Simulation summary

Q: What does r2SCAN meta-GGA give for trigonal Ni$_2$Si$_2$Zn(10$\bar{1}$0) (space group P$\bar{3}$m1) (spin-restricted)?
A: The work function Φ is 4.6 eV.

Q: What does r2SCAN meta-GGA give for the (100) surface of Zr3Sb (space group I-4)?
A: The work function Φ is 3.5 eV.

Task: estimate the r2SCAN+rVV10 result for orthorhombic HgTm$_2$(110) (space group Pnma).
Answer: work function Φ 3.4 eV

Q: What does r2SCAN meta-GGA give for D019 Ir$_3$W(0001)?
A: The work function Φ is 5.4 eV.

Task: estimate the r2SCAN+rVV10 result for orthorhombic GaPrTe$_2$(101) (space group Cmcm).
Answer: work function Φ 3.5 eV

Task: estimate the r2SCAN meta-GGA result for monoclinic N$_2$V$_3$(10$\bar{1}$) (space group C2/m).
Answer: work function Φ 3.5 eV

Q: What does r2SCAN+rVV10 give for the (201) surface of Y2Ga (space group Pnma)?
A: The work function Φ is 3.1 eV.

Task: estimate the r2SCAN+rVV10 result for the (01$\bar{1}$3) face of trigonal tin ditelluride (SnTe$_2$) (space group P$\bar{3}$m1).
Answer: work function Φ 5.0 eV

Task: estimate the r2SCAN meta-GGA result for tetragonal CuRh$_3$(110) (space group I4/mmm).
Answer: work function Φ 4.7 eV

Task: estimate the r2SCAN meta-GGA result for low-temperature Al$_{11}$Mn$_4$(110).
Answer: work function Φ 4.4 eV

Q: What does r2SCAN meta-GGA give for the (11-20) surface of Ta2V3Si (space group P63/mmc)?
A: The work function Φ is 3.7 eV.

Task: estimate the r2SCAN+rVV10 result for tetragonal CdRh$_2$Th$_2$(211) (space group P4/mbm).
Answer: work function Φ 3.4 eV

Task: estimate the r2SCAN+rVV10 result for tetragonal SiW$_2$(332) (space group I4/mcm).
Answer: work function Φ 4.6 eV

Task: estimate the r2SCAN meta-GGA result for the (31-1) surface of Ti5N2 (space group C2/c).
Answer: work function Φ 3.0 eV

Q: What does r2SCAN meta-GGA give for orthorhombic CGaZr$_3$(011) (space group Cmcm)?
A: The work function Φ is 3.6 eV.

Task: estimate the r2SCAN+rVV10 result for the (101) surface of Th2Hg (space group I4/mcm).
Answer: work function Φ 3.4 eV

Task: estimate the r2SCAN meta-GGA result for orthorhombic CuLiTe$_3$Zr(101) (space group Pnma).
Answer: work function Φ 4.6 eV

Task: estimate the r2SCAN meta-GGA result for orthorhombic MgRu$_6$Zr$_5$(112) (space group Immm).
Answer: work function Φ 3.9 eV

Q: What does r2SCAN meta-GGA give for tetragonal Cu$_8$Si(100) (space group I4/mmm)?
A: The work function Φ is 4.7 eV.

Q: What does r2SCAN meta-GGA give for tetragonal Mo$_4$Si$_3$V(301) (space group I4/mcm)?
A: The work function Φ is 4.4 eV.

Q: What does r2SCAN meta-GGA give for the (10-10) surface of Rh6Sn4B (space group P63/mmc)?
A: The work function Φ is 4.3 eV.

Task: estimate the r2SCAN meta-GGA result for A15 Mo$_3$Os(211) (space group Pm$\bar{3}$n).
Answer: work function Φ 4.4 eV

Q: What does r2SCAN+rVV10 give for the (100) surface of LaRhBi2 (space group P4/nmm)?
A: The work function Φ is 3.6 eV.

Q: What does r2SCAN+rVV10 give for orthorhombic Pt$_2$ScSi(131) (space group Cmcm)?
A: The work function Φ is 4.3 eV.

Task: estimate the DFT (PBEsol) result for half-Heusler BiCuMg(100).
Answer: work function Φ 4.1 eV

Task: estimate the r2SCAN meta-GGA result for orthorhombic B$_3$C$_2$Y$_2$(101) (space group Cmmm).
Answer: work function Φ 2.9 eV

Task: estimate the r2SCAN meta-GGA result for tetragonal AlFe$_3$Si$_2$(102) (space group P4/mmm) (spin-restricted).
Answer: work function Φ 4.5 eV

Q: What does r2SCAN meta-GGA give for tetragonal HfN$_5$Zr$_4$(001) (space group I4/m)?
A: The work function Φ is 2.1 eV.

Q: What does r2SCAN meta-GGA give for tetragonal Mn$_8$Rh(001) (space group I4/mmm)?
A: The work function Φ is 3.6 eV.

Q: What does r2SCAN meta-GGA give for monoclinic N$_3$Sc$_2$Zr(10$\bar{1}$) (space group C2/m)?
A: The work function Φ is 2.1 eV.

Q: What does r2SCAN meta-GGA give for the (0001) surface of Hf5ZnSb3 (space group P63/mcm)?
A: The work function Φ is 3.5 eV.

Task: estimate the r2SCAN meta-GGA result for trigonal Mg$_2$Pd$_3$Sb(01$\bar{1}$2) (space group P$\bar{3}$m1).
Answer: work function Φ 4.2 eV